GGA-PBEsol gives GaAl4PAs4 [Imm2] (remark: without LO-TO splitting) a top zone-centre optical mode of 423 cm-1.